First-principles data

La2NiZn (space group Fm-3m, no. 225) by DFT (PBEsol) => E_f -0.18 eV/atom
ZrIrBi (space group F-43m) by r²SCAN+D3(BJ)+SOC => E_f -0.73 eV/atom
InZrF5 (space group Imm2, no. 44) by r²SCAN+SOC => E_f -3.33 eV/atom
TaRh (space group P4/mmm, no. 123) by OFR2 => E_f -0.47 eV/atom
InAl2NP2 (space group I-4m2, no. 119) by r2SCAN meta-GGA => E_f -0.60 eV/atom
Ba4BiTeSBr (space group I-4m2, no. 119) by MACE-MPA-0 (machine-learned potential) => E_f -1.68 eV/atom
InGeBiS (space group P3m1, no. 156) by rev-vdW-DF2 => E_f -0.20 eV/atom
Ba3SrZn2Bi2Sb2 (space group Pm, no. 6) by DFT (PBEsol) => E_f -0.78 eV/atom